Computed values

1. (1 0 0) In₅P₃As₂ surface (I4̄m2, #119), slab thickness = 6.3 Å: PBE+D3(BJ) (remark: doubtful: it includes the strain energy of another functional's geometry) surface energy σ 0.78 J/m2
2. (1 1 0) ordered chalcopyrite ZnSnP₂ surface, slab thickness = 4.0 Å: PET-OMat-S (machine-learned potential) surface energy σ 0.57 J/m2
3. Ta (Im-3m), (110) surface, 4.6 Å film: optB88-vdW (remark: doubtful: it includes the strain energy of another functional's geometry) surface energy σ 2.56 J/m2 [observed: Ta (Im-3m): mean surface energy 2.5 J/m² (solid at melting point)]
4. (0 0 1) β-Na₃SbS₄ surface, slab thickness = 14.2 Å: r²SCAN surface energy σ 0.27 J/m2
5. (0 0 1) rocksalt NiO surface, slab thickness = 4.1 Å: rigid-ion Morse (force field) (remark: not the ground state) surface energy σ 1.10 J/m2
6. (112̄0) ferroelectric LiNbO₃ surface (R3c, #161), slab thickness = 7.7 Å: MACE-MPA-0+D3(BJ) (machine-learned potential) surface energy σ 1.33 J/m2
7. (0 1 0) In₃Sn surface (Cm, #8), slab thickness = 5.5 Å: GGA-PBEsol surface energy σ 0.41 J/m2
8. (112̄0) Ba₂PtAuAs₂ surface (P6̄m2, #187), slab thickness = 6.7 Å: GGA-PBE surface energy σ 0.67 J/m2
9. HfTiO4 (Pmc21), (110) surface, 7.1 Å film: GGA-PBE (remark: doubtful: it includes the strain energy of another functional's geometry) surface energy σ 0.45 J/m2
10. (1 0 0) RuAuGe₂ surface (Pmn2₁, #31), slab thickness = 7.3 Å: LDA (remark: doubtful: it includes the strain energy of another functional's geometry) surface energy σ 1.49 J/m2
11. (0 0 1) Fe₂Co₃ surface (I4/mmm, #139), slab thickness = 21.3 Å: GGA-PBE surface energy σ 2.34 J/m2
12. (1 0 0) Nb₃B₂ surface (P4/mbm, #127), slab thickness = 6.2 Å: GGA-PBE surface energy σ 3.11 J/m2
13. (0 0 1) SnOS surface (P2₁3, #198), slab thickness = 8.6 Å: MACE-MPA-0+D3(BJ) (machine-learned potential) surface energy σ 1.22 J/m2
14. (1 0 0) LaPdGa₃ surface (I4̄m2, #119), slab thickness = 6.3 Å: MACE-MPA-0 (machine-learned potential) surface energy σ 0.97 J/m2
15. HfSnO4 (Pnc2), (010) surface, 4.9 Å film: SevenNet-l3i5 (machine-learned potential) surface energy σ 1.59 J/m2
16. SbAs (R3m), (11-20) surface, 10.1 Å film: GGA-PBEsol surface energy σ 0.52 J/m2
17. (101̄0) MgCdSe₂ surface (P6₃mc, #186), slab thickness = 7.5 Å: RPBE (remark: doubtful: it includes the strain energy of another functional's geometry) surface energy σ 0.37 J/m2
18. (0001) alpha-Li₃Sb surface, slab thickness = 12.5 Å: GGA-PBE surface energy σ 0.36 J/m2
19. (1 0 0) Zr₄TiC₅ surface (C2/m, #12), slab thickness = 4.7 Å: PET-MAD-S 1.6 (machine-learned potential) surface energy σ 3.95 J/m2
20. CoNiAl2 (P21), (001) surface, 9.1 Å film: r²SCAN (remark: doubtful: it includes the strain energy of another functional's geometry) surface energy σ 2.71 J/m2
21. HfTiNbN3 (I4mm), (110) surface, 8.7 Å film: RPBE (remark: doubtful: it includes the strain energy of another functional's geometry) surface energy σ 1.01 J/m2
22. AlGa5As6 (Cm), (010) surface, 6.1 Å film: PET-OMat-S (machine-learned potential) surface energy σ 0.58 J/m2
23. (0 1 0) VWSi₄ surface (Cmmm, #65), slab thickness = 15.6 Å: PET-OMAD-S (machine-learned potential) surface energy σ 2.45 J/m2
24. (0 1 0) CdHgZnTe₃ surface (Imm2, #44), slab thickness = 6.7 Å: GGA-PBE (remark: doubtful: it includes the strain energy of another functional's geometry) surface energy σ 0.19 J/m2
25. C54 TiSi2 (Fddd), (100) surface, 6.0 Å film: GGA-PBE surface energy σ 2.09 J/m2
26. (101̄0) wurtzite ZnO surface, slab thickness = 8.5 Å: r²SCAN surface energy σ 1.10 J/m2
27. (1 1 0) Ti₂GaAl surface (Pmmm, #47), slab thickness = 6.9 Å: RPBE (remark: doubtful: it includes the strain energy of another functional's geometry) surface energy σ 1.46 J/m2
28. (0001) Li₂AgP surface (P6₃/mmc, #194), slab thickness = 19.0 Å: PET-OMat-S (machine-learned potential) surface energy σ 0.44 J/m2
29. (1 1 0) HfSiO₄ surface (I4₁/amd, #141), slab thickness = 9.4 Å: PET-OMat-S+D3(BJ) (machine-learned potential) surface energy σ 1.57 J/m2
30. (0 1 0) monoclinic ZrO₂ surface (P2₁/c, #14), slab thickness = 5.2 Å: LDA surface energy σ 2.74 J/m2 [observed: ZrO2 (monoclinic, P21/c): mean surface energy 2.9 J/m² (surface enthalpy, hydrated surface, averaged over facets, calorimetry on nanoparticles)]
31. (101̄0) Zr₂VN₃ surface (P3̄m1, #164), slab thickness = 10.9 Å: PET-OMat-S (machine-learned potential) surface energy σ 2.13 J/m2
32. (112̄0) In₂GaAs₂Sb surface (P3m1, #156), slab thickness = 6.5 Å: WC (remark: doubtful: it includes the strain energy of another functional's geometry) surface energy σ 0.49 J/m2